Compound, Case, Method, Result
Al2SeS, sheet, PBEsol, separation of the outermost nuclei along the surface normal 4.841 Å; lattice parameter a 3.633 Å; Al-site bond length averaged over the 4 nearest neighbours 2.433 Å
CaH2O2, "sheet, in-plane ε_xx = ε_yy = +3%", PBE, separation of the outermost nuclei along the surface normal 4.143 Å; minimum first-shell coordination distance d_min of O 0.970 Å; longest O–neighbour distance in the first coordination sphere 0.970 Å
C, "sheet, +1% uniaxial strain in its plane, at right angles to a shortest lattice vector", PBEsol, separation of the outermost nuclei along the surface normal 0.000 Å